DFT results

compound & symmetry & method & mean net atomic charge of Fr from Bader analysis [e] & mean net atomic charge of Ag from Bader analysis [e] & mean net atomic charge of Yb from Bader analysis [e] & mean net atomic charge of Br from Bader analysis [e] \\
\hline
AgYbFr₂Br₆ & Fm3̄m, #225 & r2SCAN+rVV10 & 0.87 & 0.60 & 1.88 & -0.70 \\